(Mg, La) co-substituted perovskite CaTiO3 (1 Mg on Ti sites and 2 La on Ca sites per 8 formula units), lowest-energy config. found, stress = 0, SG P1, pseudocubic a ≤ b ≤ c | r2SCAN+rVV10 (remark: not checked against measurements) | unit-cell edge length a: 3.837 angstrom | b: 3.847 angstrom | c-axis lattice constant: 3.855 angstrom | V/Z: 56.90 Å^3
MoSi2-type PdZr2 | RPBE | lattice parameter along the a axis: 3.364 angstrom | c-axis lattice parameter: 10.960 angstrom; vs observed: a = 3.306, c = 10.894 Å (MoSi2 type)
rutile-type TiO2 with 2 substitutional Sc on the Ti sublattice and 1 vacancy on the O sublattice per 8-formula-unit cell, lowest arrangement found, (110) film clamped to the lattice of RuO2, space group Imm2, the ideal rutile cell's axes a ≤ b | PBEsol (remark: not checked against measurements; for one orientation of the dopants) | unit-cell edge length a: 4.575 angstrom | b: 4.575 angstrom | c-axis lattice constant: 3.096 angstrom | V/Z: 32.21 Å^3 | largest deviation of α, β or γ from 90°: 6.2 degrees
substitutionally disordered FCC Al0.667Zn0.333 | r2SCAN | unit-cell edge length a: 3.965 angstrom | average Al-Al bond length, d_avg: 2.813 angstrom | average Al-Zn bond length: 2.798 angstrom | average Zn-Zn bond length, d_avg: 2.787 angstrom
cubic (B1) Al0.67Sc0.33N with 12.5% Zn on the cation sublattice and 4.17% compensating vacancies on the N sublattice, σ = 0, single SQS configuration, Al26Sc16Zn6N46 | r2SCAN (remark: not checked against measurements) | unit-cell edge length a: 4.260 angstrom
yttrium-doped GaN, hexagonal BN-like polymorph with planarity enforced, 8.33% cation-site doping, epitaxial constraint: wurtzite-phase (0001), biaxial strain 0%, single quasirandom configuration, Ga44Y4N48 | LDA (remark: not checked against measurements) | unit-cell edge length a: 3.206 angstrom | c-axis lattice parameter: 5.056 angstrom
zb-GaN:Y with Y on 41.7% of cation sites, σ = 0, single SQS configuration, Ga28Y20N48 | r2SCAN+rVV10 (remark: not checked against measurements) | unit-cell edge length a: 4.798 angstrom
Ca/Zr co-doped zinc-blende GaN (16.7% Ca and 16.7% Zr, as fractions of cation sites), σ = 0, single SQS configuration, Ga32Ca8Zr8N48 | LDA (remark: not checked against measurements) | unit-cell edge length a: 4.648 angstrom